Crystal  System  Theory  Remark  Energy relative to the polar orthorhombic Pca2_1 phase [meV per formula unit]
Sc-doped antipolar orthorhombic Pbca Hf<sub>0.25</sub>Zr<sub>0.75</sub>O<sub>2</sub> with 12.5% Sc on the cation sites and 3.12% charge-compensating O vacancies on the O sites  stress-free, one quasi-random Zr21Hf7Sc4O62 cell  r²SCAN+rVV10  not checked against measurements  -7.5
europium-doped tetragonal ZrO<sub>2</sub> (space group P42/nmc) with Eu on 12.5% of its cation sites and compensating vacancies on 3.12% of its O sites  stress-free, one quasi-random Zr28Eu4O62 cell  LDA  the same calculation in r2SCAN+rVV10 missed its lab check; a more distorted form of the stress-free polar phase is lower  -72.7